DFT results

[PBEsol on HSE06 geometries] hafnon (HfSiO4), Ge_Hf, charge +1, spin 1/2, about C1 symmetry, nucleus: O with 1 Si at 1.64 Å and 2 Hf at 2.15 to 2.24 Å, 2.53 Å from the atom with the most spin: a_iso(¹⁷O) = -11.9 MHz, ¹⁷O anisotropic hfi parameter (A∥ − a)/2 = -21.1 MHz, nuclear quadrupole coupling constant of ¹⁷O = 1.90 MHz, site spin magnetisation (Voronoi-cell integration) = 0.133 electrons
[r2SCAN ΔSCF] cubic Y2O3, Ge_Y–F_O complex, charge +2, on the Y site with 6 O at 2.25 to 2.33 Å, atom: Ge with 4 O at 1.80 to 1.83 Å, part of the defect (remark: such values missed their lab check): Ge 2p core-level binding energy shift relative to substitutional Ge on the Y site in charge state +1 = 0.27 eV, initial-state term of ΔEB(Ge 2p) (reference: Ge on the Y site, defect charge +1) = 0.25 eV, core-hole screening contribution to the Ge 2p binding-energy shift with respect to substitutional Ge_Y with charge +1 = 0.02 eV
[RPBE on rescaled PBEsol geometries] Co (space group P63/mmc), [-12-10] step on the (10-10) surface, vicinal surface: (40-41), unreconstructed, step height: one layer, terrace width: 15.8 Å, terrace termination: short d12, edge termination: lowest PBEsol energy, min. CN: 8 (Co) (remark: the same calculation in r2SCAN+rVV10 missed its lab check): E_step per period along the step = 268 meV, E_step per unit length = 106.4 meV/Å
[TASK] V_O–N pair near the orthorhombic Hf0.5Zr0.5O2(100)/amorphous SiO2 heterointerface, 0.3 Å deep in the o-phase Hf0.5Zr0.5O2, relative to interface 1 (remark: one site in one model; the passivant doesn't stay bonded at the defect; includes a wider rearrangement of the stack; its depth differs with its charge; the same calculation in HSE06 missed its lab check): (+5/+3) charge transition level above the VBM of orthorhombic Hf0.5Zr0.5O2 = 1.09 eV
[ωB97M-V//r2SCAN+rVV10] aniline adsorbed on Ge(100)-(2×1), with one SH and one H on each dimer, and every SH on the same side of the row, coverage 0.78 per nm², intact (remark: not checked against measurements): adsorption energy (negative if bound) = -0.70 eV
[DFT (LDA)] polar orthorhombic (Pca21) HfO2 with In on 6.25% of the cation sites and compensating vacancies on 1.56% of the O sites, (001) film, 0% biaxial strain, Hf30In2O63 SQS cell, homogeneous polarization switching with polar and spacer layers interchanged (remark: the same calculation in r2SCAN+rVV10 missed its lab check; real films switch at far lower fields): intrinsic coercive field from the maximum slope of the switching path, forward = 15.0 MV/cm, backward-switching intrinsic Ec, from the steepest gradient of the energy–polarization path = 14.2 MV/cm
[PBEsol ΔSCF on r2SCAN+rVV10 geometries] hydroxylated anatase TiO2(001), with 4.7 terminal OH per nm², Ti atom (in HI2OTi; bonded to O and 2 I, and to 2 O of the surface) of the adsorbed product of the step O-TiI3* + H2O → O-TiI2(OH)* + HI (earlier: TiI4 binds at O-H and loses I as HI), coverage 0.78 per nm² (remark: not checked against measurements; the real surface's full reconstruction is left out; the product may have lower forms; less sure for a transition metal in a compound): core-level Ti 2p3/2 binding-energy shift (relative to Ti bonded to 4 I in gaseous titanium tetraiodide) = -0.53 eV
[hybrid DFT (HSE06)] wurtzite AlN, V_N–Zr_Al complex, charge 0, spin 1, about Cs symmetry, nucleus: Al with 4 N at 1.87 to 1.90 Å, 5.31 Å from the atom with the most spin, mean of 2 alike (remark: rough, as it's sensitive to the k-mesh; the isotropic part lacks core polarization): smallest-magnitude principal value of the ²⁷Al hyperfine tensor = 5.06 MHz, intermediate-magnitude principal value of the ²⁷Al hyperfine tensor = 5.14 MHz, aluminum-27 A-tensor principal value with the largest magnitude = 7.72 MHz
[ωB97M-V/SMD//B3LYP-D4] Ge silicate Ge-O scission by OH⁻ (GeF3-OSi(OH)3 cluster, aqueous phase), 3 additional explicit water molecules, 1 M etchant, associative mechanism (remark: this method missed its lab check; the change with temperature is unreliable): ΔG‡(80 °C, largest rise from reactants or any earlier minimum) = 41.2 kJ/mol, log10 of the pseudo-first-order Eyring rate constant per bond in s⁻¹ at 80 °C and 1 mol/L etchant = 6.8
[r2SCAN+rVV10] a 2-atom Ag cluster on β-Si3N4(10-10) with 4.5 NH2 and 4.5 NH per nm², lowest form found, unreacted with the surface (remark: this method missed its lab check; may include a change of the surface itself): cluster binding energy per atom vs. separated adatoms on the surface (positive = bound) = 1.08 eV, E_detach (one atom to an isolated adatom) = 2.16 eV, excess energy per atom relative to the bulk metal = 1.37 eV, Eb/n relative to isolated gas-phase atoms (positive = bound) = 1.80 eV
[rev-vdW-DF2] surface-bound Al(2,4-pentanedionate)(CH3)2 on RuAl (110), Al/Ru-terminated, acac: acetylacetonate (remark: this method missed its lab check on binding energies): Gibbs adsorption energy within the harmonic approximation at 200 °C and 10 Pa = -0.82 eV, Gibbs adsorption energy within the harmonic approximation at 300 °C and 10 Pa = -0.48 eV, Gibbs adsorption energy within the harmonic approximation at 400 °C and 10 Pa = -0.15 eV
[HSE06 on r2SCAN geometries] MgZnO2 (Pmc21) with Al on 12.5% of the Zn sites (2.6×10²¹ cm⁻³), ordered alloy, periodic array of neutral dopants, at the undoped r2SCAN lattice, no spin-orbit coupling (remark: not checked against measurements): ratio of doped to pristine band group velocity at the Fermi level, with supercell folding corrected for = 1.04, band-unfolding weight on the Fermi surface = 98 %, site-projected band weight on Al (Fermi surface) = 1.6 %, replaced-atom character of the undoped band at the Fermi surface = 3.9 %
[HSE06 on r2SCAN geometries] amorphous InGaZnO4 with a low mass density of 5.53 g cm⁻³, O atom (bonded to 2 Ga and 1 Zn; to 1 Ga and 3 Zn without the defect; 2.83 Å from the defect) at interstitial H (charge -1; as H on metal; nearest metals Ga at 1.5 Å, Ga at 2.7 Å, Ga at 2.8 Å, Ga at 3.2 Å and Zn at 3.3 Å) (remark: such values missed their lab check; a learned potential made the glass; usually not the lowest form at this charge; includes a lasting rearrangement of the glass): electric quadrupole coupling constant C_Q of the O-17 nucleus = 3.38 MHz
[HSE06 on r2SCAN geometries] c-SrTiO3:Ge (Pm-3m) with Ge_Ti on 12.5% of Ti sites, 2.1×10²¹ cm⁻³, periodic charge-neutral doping, pristine r2SCAN lattice constants, SOC not included (remark: not checked against measurements): number of itinerant carriers in the host bands per dopant = 0.00, computed band gap Eg of the undoped host = 3.307 eV, computed occupied–unoccupied gap of the doped cell on the sampled k-grid = 3.352 eV
[rev-vdW-DF2] AlH(CH3) adsorbed on (110)-oriented NiAl with Al/Ni termination after predeposition of 22.4 Ni atoms/nm², surface cell area 0.94 nm² (remark: this method missed its lab check on clean surfaces; an adsorbed state may be short-lived): ΔEf vs. Al(s) and CH4(g) = -1.27 eV, change in E_ads with respect to the pristine surface (positive = less strongly bound) = -0.78 eV
[HSE06-D3(BJ)//r2SCAN+rVV10] β-ZrF4(100) plus one ZrF4 formula unit, reaction Zr* + PEt3(g) → Zr(PEt3)* at the added Zr atom (originally bonded to 6 F), 1.54 nm² surface cell (remark: not checked against measurements; a state may be metastable): reaction energy ΔE for taking up the ligand = -1.64 eV
[hybrid DFT (HSE06)] hydrogen interstitial (H_i) in a-In-Ga-Sn-O with In:Ga:Sn = 4:1:1, 3-site average, hydroxyl O surrounded by 1 In and 1 Sn (remark: a learned potential made the glass; not checked against measurements): lowest single-hop barrier, charge +1, proton hopping to another O = 0.74 eV
[RPBE] Ti2N (space group P42/mnm), anti-rutile-type structure, in tension along [001], other stresses relaxed (remark: not checked against measurements): critical engineering strain εc at peak tensile stress = 27.5 %
[DFT (LDA)] Ruddlesden-Popper Sr4Hf3O10, (001) film at -2% biaxial strain, space group P21/c (remark: not checked against measurements; the Ruddlesden-Popper cell can't hold tilts that may lower it): strain energy referenced to the fully relaxed, stress-free cell = 141.9 meV per formula unit, avg. in-plane stress (tensile +, compressive −) = -3.4 GPa
[HSE06-D3(BJ)//r2SCAN+rVV10] YF3 surface with (010) orientation, reaction YBr2* + F* → Y vacancy + YFBr2(g) at a top Y atom (originally bonded to 8 F), 1.66 nm² surface cell (remark: not checked against measurements): desorption energy of the volatile etch product = 5.95 eV
[rev-vdW-DF2] hydroxylated monoclinic HfO2(-111), with 2.3 terminal OH and 2.3 bridging OH per nm², band of the bend of OH bonded to two Hf (mixed with the antisymmetric Mo-O stretch of O bonded to Hf and Mo; the 3rd highest in wavenumber of 4 such; one mode per cell) at the reacting site before the step O-H* + O-MoO2Cl* → (O)2MoO2* + HCl (earlier: MoO2Cl2 binds at O-H and loses Cl as HCl), 1.3 nm² cell (remark: such values missed their lab check in r2SCAN+rVV10; other bonds also changed, which the equation doesn't show): harm. freq. = 856 1/cm
[ωB97M-V//ωB97X-D3(BJ)] protonolysis reaction TaBr3Cl2(g) + HCl(g) → TaBr2Cl3(g) + HBr(g) (remark: this method missed its lab check on activation energies): activation enthalpy ΔH‡ at 298 K for the singlet pathway from isolated reactants = 16.5 kJ/mol
[DFT-PBEsol] SiO2(101) (α-cristobalite, 4.9 single silanols/nm²), band of the bend of OH bonded to Si (mixed with the bend of CH bonded to two C and Hf; Si-O stretch of OH bonded to Si; the lower in wavenumber of 2 such; one mode per cell) at the reacting site before the step O-Hf(C5H5)2Cl* + H2O → O-Hf(C5H5)2(OH)* + HCl (earlier: HfCp2Cl2 binds at O-H and loses Cl as HCl), cell area 1.6 nm² (remark: not checked against measurements): IR band intensity per simulation cell (electric field along the surface normal) = 28 km/mol
[HISS + one-dimensional multiphonon theory with HSE06 coupling] wurtzite ZnO, Te_O, total spin moment of 0 μB in the +6 charge state and 1 μB in the +5 charge state (remark: the same atoms are lower as another defect; it has rearranged away from the named sites; one charge is never the lowest (negative U); an unsure charge correction; one vibration describes it poorly; from an extrapolated curve; other routes probably dominate; such values missed their lab check badly, and real capture can be far faster): direct multiphonon electron capture cross-section at 300 K, charge state +6 = 1.2e-16 cm²
[r2SCAN on HSE06 geometries] monoclinic ZrO2 (space group P21/c), F on O's site next to N on O's site, charge +1, spin 1/2, on the O site with 3 Zr at a mean 2.09 Å and the O site with 3 Zr at a mean 2.09 Å, about C1 symmetry (remark: this charge is never the stable one): integrated spin density summed over all F sites = 0.00 electrons, integrated spin density summed over all N sites = 0.83 electrons, integrated spin density summed over all O sites = 0.18 electrons, integrated spin density summed over all Zr sites = -0.01 electrons
[RPBE ΔSCF on r2SCAN+rVV10 geometries] Ru(0001), with a full layer of H in fcc hollows, C atom (bonded to 3 H and Al; one of 2 alike) of intact adsorbed AlHMe2, coverage 0.99 per nm² (remark: its lab check passed, but had no case like this; a bond of the surface opens): C 1s core-level binding energy relative to EF (calibrated against one experimental peak) = 282.89 eV
[hybrid DFT (HSE06)] alpha-Al2O3 (space group R-3c), Hf_Al–Ca_Al complex, charge +2, spin 1, about C1 symmetry, nucleus: Al with 6 O at 1.79 to 2.20 Å, 2.2 Å from the atom with the most spin (remark: the isotropic part lacks core polarization): a_iso(²⁷Al) = -11.2 MHz, axial part b of the aluminum-27 hyperfine interaction (A∥ = A_iso + 2b) = 0.26 MHz
[ωB97X-D3(BJ)] the transition state of the gas-phase protolysis Ir(cod)Cp + HCOOH → Ir(HCOO)(cod) + CpH, singlet path; cod: 1,5-cyclooctadiene: incipient H–C bond distance = 1.43 angstrom, BO_Mayer(H–C) of the forming bond = 0.45
[rev-vdW-DF2] CH3CH2I on the (111) surface of rhodium precovered with 9.9 fluorine atoms per nm², surface cell area 1.01 nm² (remark: this method missed its lab check on clean surfaces): adsorption energy E_ads (negative = bound) = -1.69 eV, change in E_ads with respect to the pristine surface (positive = less strongly bound) = -0.36 eV
[DFT (r2SCAN)] hexagonal GaN, Sn_Ga–Li_Ga complex, defect charge of -1: Bader partial charge q on one nitrogen atom lying 1.3 Å from the defect center = -1.61 e, Bader partial charge q on one nitrogen atom lying 2.1 Å from the defect center = -1.65 e, average net Bader charge of 2 nitrogen atoms at a distance of 2.6 Å from the defect centre = -1.61 e, average net Bader charge of 2 nitrogen atoms at a distance of 3.1 Å from the defect centre = -1.65 e, average net Bader charge of 2 gallium atoms at a distance of 3.5 Å from the defect centre = 1.61 e, Bader partial charge q on one nitrogen atom lying 3.5 Å from the defect center = -1.61 e
[HISS] threefold-coordinated Ga atom with one dangling bond and three As neighbours, near the interface between Al2O3 and In0.5Ga0.5As(110), 0.8 Å into the In0.5Ga0.5As from interface 2, the lower (110) face of In0.5Ga0.5As against Al2O3, total charge 0, reaction: Ga-H → bare Ga + H in a nearby bond (remark: one path at one site in one model; the bonds that change differ from those named; not checked against measurements): forward activation energy = 1.68 eV
[hybrid DFT (HSE06)] vacant O site with NH introduced, near the interface of amorphous Al2O3 on amorphous InGaZnO4, a-InGaZnO4 side of interface 1, d = 1.5 Å (remark: one site in one model; the passivant doesn't stay bonded at the defect): total spin magnetization in charge state +4 = 0.00 μB